| Compound | Space group | Case | Theory | Result |
|---|---|---|---|---|
| trigonal Mg7Cd3Se2S8 | P3m1, no. 156 | - | r²SCAN | energy of formation -1.38 eV/atom |
| tetragonal HfZrAu4 (211) surface | P4/mmm, no. 123 | - | r²SCAN | work function 4.54 eV |
| rhombohedral Ag3Au2In | R32, no. 155 | - | r²SCAN | phonon-limited resistivity at 300 K 8.4 μΩ cm |
| monoclinic Cs7Cu7O12(O2)2 | C2/m, no. 12 | - | r²SCAN+U | calculated least direct gap 1.40 eV; calculated band gap with spin-orbit coupling 1.38 eV |
| orthorhombic RuIr2 | Pnma, no. 62 | - | r²SCAN | reflectance at 58.4 nm by TDDFT 34.8 %; reflectance at 30.4 nm by TDDFT 2.38 %; depth of absorption at 58.4 nm by TDDFT 3.3 nm; depth of absorption at 30.4 nm by TDDFT 15.1 nm |
| Li2AuSn | F-43m | - | GGA-PBEsol | calculated band gap 0.00 eV |
| orthorhombic YNiSi2 (001) surface | Cmcm, no. 63 | spin polarization neglected | r²SCAN | work function 4.12 eV |
| trigonal Si(SeO3)2 | P-3, no. 147 | - | r²SCAN | energy of formation -1.35 eV/atom |
| trigonal CuRhTe2 | P-3m1, no. 164 | - | r²SCAN | energy of formation -0.24 eV/atom |
| Na4BeN2 | R-3m | - | HSE06 | calculated band gap 1.27 eV |
| La3Lu5Pd4 | P4/mmm | - | r²SCAN | volume 24.8 Å³/atom |
| trigonal CsHgScSe3 | P3m1, no. 156 | - | HSEsol | energy of formation -1.27 eV/atom |
| Ag3Zn3In | I4mm | - | r²SCAN | energy of formation 0.01 eV/atom |
| hexagonal ScNi2Si | P63/mmc, no. 194 | - | r²SCAN | density 5.81 g/cm³; energy above competing phases 39 meV/atom; cohesive energy 5.24 eV/atom; states at Fermi level 0.50 per eV per atom |
| orthorhombic copper disulfide (CuS2) | Pnnm, no. 58 | - | r²SCAN, for the best-conducting or the mean polarisation | energy of the lowest plasmon for the best-conducting or the mean polarisation 2.06 eV |
| cubic lanthanum polonide (LaPo) | Fm-3m, no. 225 | - | r²SCAN | ratio of the second-greatest to the greatest of the three principal plasma energies 1; share of sunlight that a flat surface absorbs 57 %; transmittance of daylight through a film 10 nm thick 75 %; plasmonic quality −ε1/ε2 at 633 nm 0.00; reflectance at 633 nm 26 %; contrast of the reflectance between polarisations at 633 nm 0 points |